DFT results

RPBE//rev-vdW-DF2 gives conversion of the ring substituent CH(CH2)(CH3) to CH(CH2)2 in adsorbed cyclo[C(CH(CH2)(CH3))CHCC(CH3)(O)CHCH] by O*, with formation of OH*, on Ru(10-15) (remark: not checked against measurements) a reaction energy at infinite separation of the adsorbed species of 0.72 eV.

rev-vdW-DF2 gives the reaction H2* + I* → HI* + H* on Mo(321) (remark: not checked against measurements) a reaction energy at infinite separation of the adsorbed species of 1.38 eV.